According to r2SCAN+rVV10 with dielectric-dependent hybrid r2SCAN band edges, the GaP (110)/Ga₂AsP (100) [zincblende (110)] heterojunction (remark: not checked against measurements) has a valence band lineup (GaP measured from Ga₂AsP) of -0.36 eV and a conduction band lineup (GaP measured from Ga₂AsP) of 0.10 eV. At the r2SCAN+rVV10 with HSE06 band edges level, the MgAl₂O₄ (110)/AlInAs₂ (112) [zincblende (110)] heterojunction shows a valence band lineup (MgAl₂O₄ measured from AlInAs₂) of -3.82 eV and a conduction band lineup (MgAl₂O₄ measured from AlInAs₂) of 2.05 eV. At the r2SCAN+rVV10 with HSE06 band edges level, the Pd₃P₂S₈ (0001)/Bi₂Se₃ (0001) heterojunction shows a valence band lineup (Pd₃P₂S₈ measured from Bi₂Se₃) of -1.26 eV. According to r2SCAN+rVV10 with HSE06 band edges, P-4m2 InGaAs2(001) [zincblende (100)] on P212121 BaGeO3(001) has a valence band lineup (InGaAs₂ measured from BaGeO₃) of 3.75 eV and a conduction band lineup (InGaAs₂ measured from BaGeO₃) of -1.19 eV. At the HSE06 level, the AgInS₂ (110)/AlAs (110) heterojunction (remark: not checked against measurements) shows a valence band lineup (AgInS₂ measured from AlAs) of -0.64 eV and a conduction band lineup (AgInS₂ measured from AlAs) of -1.16 eV. At the HSE06 level, the CuInTe₂ (110)/ZnSnSb₂ (110) heterojunction (remark: not checked against measurements) shows a valence band lineup (CuInTe₂ measured from ZnSnSb₂) of -0.36 eV and a conduction band lineup (CuInTe₂ measured from ZnSnSb₂) of 0.11 eV. At the r2SCAN+rVV10 with dielectric-dependent hybrid r2SCAN band edges level, F-43m AlSb(111)B on F-43m InP(111)A, fit 3 (remark: not checked against measurements) shows a valence band lineup (AlSb measured from InP) of 0.76 eV and a conduction band lineup (AlSb measured from InP) of 0.90 eV. At the r2SCAN+rVV10 with HSE06 band edges level, the ZnSiAs₂ (110)/CaI₂ (0001) heterojunction shows a valence band lineup (ZnSiAs₂ measured from CaI₂) of 1.67 eV and a conduction band lineup (ZnSiAs₂ measured from CaI₂) of -0.91 eV.